First-principles data

At the r²SCAN level, the (101) surface of Mn2FeB4 (space group Immm) shows a work function of 4.82 eV.
At the PBEsol, with the gap widened to HSE06's level, YAg3Te3 (space group R-3) shows an electronic permittivity with the gap widened to HSE06's of 9.9 and a static permittivity with the gap widened to HSE06's of 18.5.
According to Boltzmann equation in r2SCAN, AgGaSi2As4 (space group I-4) (temperature: 300, grain: 50) has a mean lattice thermal conductivity at 300 K by the Boltzmann equation in r2SCAN of 10.35 W/(m K), a lattice thermal conductivity in its worst direction at 300 K by the Boltzmann equation in r2SCAN of 8.64 W/(m K), a ratio of the best direction's lattice thermal conductivity to the worst's at 300 K by the Boltzmann equation in r2SCAN of 1.30, a mean width of the phonons, as a share of their frequency, at 300 K by the Boltzmann equation in r2SCAN of 0.74 %, a share of the lattice thermal conductivity that is tunnelling between modes at 300 K by the Boltzmann equation in r2SCAN of 0.73 % and a mean lattice thermal conductivity in r2SCAN at 300 K in grains of 50 nm of 3.4 W/(m K).
At the r²SCAN level, ZnGa4ON4 (space group P3m1) shows a volume of 11.5 Å³ per atom.
At the r2SCAN+rVV10 level, ordered In0.5Ga0.5S(102) surface (space group Pnma) shows a surface energy of 0.60 J/m².
At the r2SCAN+rVV10 level, SrMgZnP2 (space group P3m1) shows a density of 3.68 g/cm³, an energy above competing phases of 4 meV/atom and a cohesive energy of 3.50 eV/atom.
At the r²SCAN level, TcCo3Si4 (space group R3) shows a formation energy of -0.45 eV per atom.
At the perturbation theory (r2SCAN) level, rhombohedral Sb2Te3 (space group R-3m) shows an electronic permittivity, as AMSET was given it of 35.7.
At the phonons alone in PBEsol, at 300 K level, MoRuB4 (space group Pmmn) shows a mean free path of electrons at 300 K of 15.7 nm.
According to r²SCAN, ordered Ta0.25Nb0.75C (space group Pm-3m) has a logarithmic mean energy of the phonons that couple in r2SCAN of 23.7 meV, a London penetration depth without defects of 36 nm, a coherence length without defects in r2SCAN of 37 nm, a spread of the superconducting gap over the Fermi surface in r2SCAN of 27 % and a product of λ and the phonons' mean square energy in r2SCAN of 1324 meV².
At the r2SCAN+rVV10 level, Ga4As4H4ICl3 (space group Pm) shows a density of 3.80 g/cm³, an energy above competing phases of 29 meV/atom and a cohesive energy of 2.95 eV/atom.
According to r²SCAN, FeAlN2(001) surface (space group Pna21) (remark: may be polar) has a surface energy of 2.11 J/m².